Compound & Case & Method & min. Cu–O(aqua) Wiberg bond order (WBO) & Highest Wiberg bond index (WBI) between Cu and a coordinated water molecule \\
\hline
[Cu(H₂O)₆]2+ in water & doublet state, octahedral geometry & ωB97M-V/SMD//B3LYP-D4 with no outer waters & 0.07 & 0.18 \\